HCHO* → CH₂* + O* on Mo(110) already carrying 1.7 × 10¹⁴ C₆H₆/cm², cell cross-section 1.75 nm^2 / harmonic transition-state theory on rev-vdW-DF2 (remark: this method missed its lab check on clean surfaces' barriers) / log10 of the forward rate constant in s⁻¹ at 200 °C: 8.8 / log10 of the forward rate constant in s⁻¹ at 300 °C: 9.6 / log10 of the forward rate constant in s⁻¹ at 400 °C: 10.2 / log10 of the backward rate constant in site⁻¹ s⁻¹ at 300 °C and unit coverages: -5.4
H₂F₃⁻-induced splitting of the Si–O bond in the borosilicate glass model Si(OH)₃-OB(OH)₂ under aqueous conditions, explicit solvation by 3 further H2O, 1 mol dm⁻³ etchant, by an associative mechanism / r2SCAN-D4/SMD//B3LYP-D4 (remark: this method missed its lab check; the change with temperature is unreliable) / log10(k_Eyring/s⁻¹) per bond at 80 °C with 1 mol/L etchant: 6.6
bare α-quartz SiO2(0001), closed by siloxane bridges, etch step (*O)2SiF2 + HCl(g) → (*O)SiClF2 + *OH (HCl breaking the Si-O back bond; once the site has reacted with 2 HF), 1.44 nm² cell / r2SCAN+rVV10 (remark: not checked against measurements) / energy of adsorption before reaction (negative = favourable): -0.24 eV / energy of reaction (infinitely separated reactants to product): 0.16 eV / energy of reaction from isolated reactants to product at the most favorable site sampled: -0.08 eV
reaction Co(iPr-dad)2(g) + 8 SiH2I2(g) → CoSi2(s) + 2 CH3CCH(g) + 3 C2H4(g) + 6 SiI2(g) + 4 HCN(g) + 10 H2(g) + 4 HI(g), iPr-dad: 1,4-diisopropyl-1,4-diazabutadiene / ωB97M-V with measured sublimation enthalpies and rev-vdW-DF2's formation energy of the solid (remark: this method missed its lab check) / enthalpy change of the reaction at 298 K: 20.81 eV
clean AlN(11-20), reaction Si2H6(g) → SiH3* + SiH3* (dissociative adsorption; SiH3 goes to the N atom and SiH3 to the Al atom) at two bonded surface atoms (bare Al and bare N), 1.07 nm² cell / r2SCAN+rVV10 / change in zero-point energy from the adsorbed initial state to the transition state: -0.05 eV / ΔZPE (separated reactants → transition state): 0.00 eV / ZPE contribution to the adsorption energy of the intact reactant: 0.05 eV / zero-point-energy change from the separated reactants to the product: 0.07 eV
WSi2 (I4/mmm), F trapped at a vacancy of Si / r2SCAN+rVV10 on rescaled r2SCAN geometries (remark: not checked against measurements) / log10 of the vacancy concentration per host atom required to trap 50% of the F at 100 °C: -59.4 / log10 of the vacancy concentration per host atom required to trap 50% of the F at 400 °C: -33.0 / log10 of the vacancy concentration per host atom required to trap 50% of the F at 800 °C: -20.7
the reaction Si2H6* → 2 SiH3* on Si-terminated TaSi2(10-12) precovered with 11.8 Si per nm², 1.53 nm² cell / RPBE//rev-vdW-DF2 (remark: not checked against measurements) / reaction energy at infinite separation of the adsorbed species: -1.47 eV
the reaction Rh(MeCp)(chd)* → Rh(cyclo[C(CH2)CHCHCHCH])(chd)* + H* on Rh(111) precovered with 7.6 CO per nm², 1.57 nm² cell, chd: 1,3-cyclohexadiene / RPBE//rev-vdW-DF2 (remark: any barrier to entering the layer is left out) / transition-state energy relative to the gas-phase reactant: 1.33 eV
(benzene)(1,3-cyclohexadiene)ruthenium adsorbed on bare Cu2O(111), molecularly adsorbed at 0.81 per nm² / RPBE-D3//r2SCAN+rVV10 (remark: not checked against measurements; partly dissociated, with a bond stretched by over 18%; the surface is metastable, as it has a lower form) / adsorption energy (negative if bound): -2.39 eV
B1-phase AlN with Ca occupying 25% and Ge occupying 25% of cation sites, cell and ions relaxed to zero stress, single Al₂₄Ca₁₂Ge₁₂N₄₈ SQS cell / r2SCAN+rVV10 / volume/cation: 20.94 Å³
monoclinic ZrO2 (P21/c), Al on Zr's site next to Al on Zr's site, in its lowest form at each charge / DFT-HSE06 (remark: not checked against measurements) / defect relaxation volume in charge state -2 at E_F = E_VBM: -6.9 Å³ / relaxation volume ΔV_rel of the -2 charge state, Fermi energy at the conduction band edge: -5.8 Å³ / linear strain dependence of the formation energy under in-plane biaxial tension on (001), defect charge -2, Fermi level pinned at the valence band edge: 211 meV/% / slope of defect formation energy vs. tensile strain, uniaxial stress along [100], charge -2, Fermi level at the valence band edge: -12 meV/%
hexagonal La₂O₃, nearest-neighbor Y_{La}–Oᵢ pair, global-minimum configuration found for each charge state / DFT-r2SCAN (remark: not checked against measurements) / defect relaxation volume in charge state +2 at E_F = E_VBM: 16.0 Å³ / relaxation volume ΔV_rel of the +2 charge state, Fermi energy at the conduction band edge: 16.6 Å³ / linear strain dependence of the formation energy under in-plane biaxial tension on (001), defect charge +2, Fermi level pinned at the valence band edge: -73 meV/% / strain derivative of the defect formation energy for uniaxial stress along [100] (tensile strain positive), charge state +2, E_F at the VBM, minimum over defect orientations: -33 meV/% / maximum strain derivative of the defect formation energy over orientations, uniaxial tension along [100], charge state +2, Fermi level at the VBM: -4 meV/%